With r2SCAN + SOC, we obtain for heterosite iron phosphate a MAE/V of 0.037 MJ/m³ and a magnetic anisotropy energy (MAE) of 0.016 meV per magnetic atom.
With r2SCAN + SOC, we obtain for Mn2FeZnC in P4/mmm a MAE/V of 0.24 MJ/m³ and a magnetic anisotropy energy (MAE) of 0.029 meV per magnetic atom.
With r2SCAN + SOC, we obtain for Sc₅Co₄In in P4/mmm a MAE/V of -0.067 MJ/m³ and a magnetic anisotropy energy (MAE) of -0.018 meV per magnetic atom.
With r2SCAN, we obtain for NbN on Ga2AsP(110) an energy per unit interface area of 1.36 J m-2.